First-principles data

At the GGA-PBE level, the (11-20) surface of CdZnS2 [R3m] (4.0 Å film) shows a mean NN distance of 2.325 Å, a slab thickness between the outermost nuclei of 2.539 Å and a closest atom–atom distance of 2.268 Å.

At the GGA-PBEsol level, the (001) BaAg2TiSe4 surface [I222, no. 23] (slab thickness = 8.4 Å) shows a mean NN distance of 2.549 Å, a slab thickness between the outermost nuclei of 7.118 Å and a closest atom–atom distance of 2.393 Å.

According to LDA, Nb on the W site (site 2 of 2) in W2Mo2SSe7 [P3m1, no. 156] (1 out of 6) (remark: doubtful) has a total spin magnetic moment of the cell of 0.266 μB and a maximum site-projected spin moment of 0.062 μB.

At the vdW-DF2 level, the (010) ScAl2In3N6 surface [C2/m, no. 12] (slab thickness = 14.1 Å) shows a work function φ of 4.91 eV.

According to GGA-PBE, the (010) ZrRuSi2 surface [Pmc21, no. 26] (slab thickness = 7.1 Å) has a density of electronic states g(E) within roughly 0.2 eV on either side of the Fermi level of 0.803 states/eV per atom.

According to PET-OMat-S (machine-learned potential), a neutral missing Zn atom (site 4 of 6) in Zn3SeTe2 [P3m1, no. 156] (36 atoms per supercell, pure elements as reference) has an E_f of 1.92 eV.

At the GGA-PBE level, a neutral As vacancy in ThCr2Si2-type BaPd2As2 [I4/mmm] (25-atom cell) shows an average outward breathing displacement of the defect's nearest neighbours of 0.490 Å and a maximum host-atom displacement of 0.606 Å.

At the GGA-PBEsol level, a neutral Co interstitial in Co2Al5 [P63/mmc] (28-atom cell) shows a density of electronic states g(E) within roughly 0.4 eV on either side of the Fermi level of 0.389 states/eV per atom.

Experiment gives undoped HfO2 (monoclinic, P21/c) a band gap of 6.0 eV (approximate). According to HSEsol, Nb on the Hf site in ferroelectric orthorhombic HfO2 (x_Nb = 25%) has a computed widest gap in the density of states around E_F of 3.082 eV, a computed energy separation between the highest filled and lowest empty states of 1.255 eV, a total spin magnetic moment of the cell of 1 μB and a maximum site-projected spin moment of 0.833 μB.

According to GGA-PBEsol, the (110) InAlN2 surface [I-42d, no. 122] (slab thickness = 5.0 Å) has an ionization energy of 5.06 eV.

According to r²SCAN, CoPtGeSi [Pmn21] has a unit-cell parameter a of 3.493 Å, a b-axis length of 5.334 Å, a unit-cell parameter c of 6.012 Å, a crystallographic density D_x of 10.52 g/cm3, a mean NN distance of 2.348 Å and a closest atom–atom distance of 2.327 Å.

At the HSE06@PBE level, the (010) GaAlAsSb surface [Cm, no. 8] (slab thickness = 4.2 Å) shows a computed bandgap of 2.25 eV.